Computed values

* amorphous InGaZnO4 of low density (5.24 g/cm³), Zn atom (bonded to 4 O at 1.94 to 2.10 Å) (the higher in coupling of 2 such), defect-free, quenched sample 6: LAK on r2SCAN geometries (remark: such values missed their lab check; a learned potential made the glass) quadrupole coupling C_Q of ⁶⁷Zn 27.0 MHz